Simulation summary

monoclinic ScZrTe3 [C2/m, monoclinic] by HSE06 -> calculated bandgap energy 0.00 eV
orthorhombic Y2NiIrGa4 [Amm2, orthorhombic] by r2SCAN -> L* 78, a* -1, yellowness (b*) 8, CIE 1976 a,b chroma 8
Ca3In2Si3O12 garnet by r2SCAN -> principal EFG component Vzz at the Ca site -3.25 ×10²¹ V/m², EFG asymmetry parameter η at the Ca site 0.43, absolute value of eQV_zz/h at the calcium nucleus 3.20 MHz, Ca NQR frequency ν_NQR (highest line) 0.673 MHz, principal EFG component Vzz at the In site 4.28 ×10²¹ V/m², EFG asymmetry parameter η at the In site 0.00
rhombohedral Sc4TiTa3N8 [R-3m, rhombohedral] by r2SCAN -> unscreened intraband plasma energy 6.17 eV, minimum Drude plasma frequency over polarization directions 5.02 eV, lowest plasmon energy 3.04 eV, width of the transparent region above the plasmon frequency 0.00 eV, Q_LSP (−ε′/ε″) at 633 nm 2.1, solar absorptance of an opaque sample 25 %
orthorhombic CsNaPtP2 [Cmcm, orthorhombic] by r²SCAN+rVV10 -> energy above the convex hull 50 meV/atom, cohesion energy 3.66 eV atom⁻¹, density 5.51 g cm⁻³, formation energy per atom including spin-orbit coupling -0.624 eV atom⁻¹
orthorhombic Rh3In2Sb [Cmcm, orthorhombic], 121Sb Mössbauer spectrum by r2SCAN -> chemical isomer shift of antimony with respect to InSb 1.65 mm/s, Sb quadrupole coupling constant 3.49 mm/s, principal EFG component Vzz at the Sb site -7.97 ×10²¹ V/m², EFG asymmetry parameter η at the Sb site 0.28
tetragonal MnNi12Cu3 [P4/mmm, tetragonal] by r2SCAN -> magnetization M 0.68 μB/atom
Rb2PbCeO4 [P2/m] by HSE06 -> calculated bandgap energy 2.70 eV
Y3Sn2Si2 [C2/m] by r2SCAN -> Fermi-level density of states g(EF) in the presence of SOC 0.44 per eV per atom
monoclinic CaYbBr4 [C2/m, monoclinic] by r²SCAN+rVV10 -> ΔEf -2.24 eV atom⁻¹
triclinic C10H15N9Zn [P-1, triclinic] by r²SCAN + spin-orbit coupling -> VB spin splitting 0.00 meV, k-linear spin-splitting coefficient of the valence band 0.00 eV Å, spin splitting of the conduction band 0.00 meV, coefficient α of the linear-in-k spin splitting in the conduction band 0.00 eV Å
monoclinic Y8Pd2Ag [C2/m, monoclinic] by r2SCAN -> principal EFG component Vzz at the Pd site -11.5 ×10²¹ V/m², EFG asymmetry parameter η at the Pd site 0.66, absolute value of eQV_zz/h at the palladium nucleus 183 MHz, Pd NQR frequency ν_NQR (highest line) 51.3 MHz, principal EFG component Vzz at the Ag site -1.95 ×10²¹ V/m², EFG asymmetry parameter η at the Ag site 0.09